Calculated properties

When the intermediate in the aqueous cleavage of the W-O bond of WO2(OH)-OWO2OH (a cluster model of WO3) by HF (4 further explicit waters, etchant at 1 mol/L, a path on which the metal first binds the new group; at this point: with the bond whole and a new group other than water on the metal) is calculated with B3LYP-D4/C-PCM, the interatomic distance r(W-O) for the bond to the departing group is 1.884 Å, the length of the new W-F bond is 1.940 Å and the ∠(new bond, bond to LG) is 151 degrees.
We ran B3LYP-D4/C-PCM on the second transition state of W-O bond breaking during aqueous etching of WO<sub>3</sub> with H<sub>3</sub>PO<sub>4</sub> (modeled by the WO<sub>2</sub>(OH)-OWO<sub>2</sub>OH cluster) (2 further explicit waters, etchant at 1 mol/L, a path on which the metal first binds the new group; at this point: W-O breaks) and found that its interatomic distance r(W-O) for the bond to the departing group is 3.029 Å and its magnitude of the imaginary wavenumber is 72 cm-1.